DFT results

| compound | functional | remark | reaction enthalpy at 298 K [kJ/mol] | reaction entropy at 298 K and 1 bar [J/(mol K)] |
|---|---|---|---|---|
| the gas-phase reaction ZrF4 → ZrF3 + F | PBE0-D3(BJ) | not checked against measurements | 638.2 | 148 |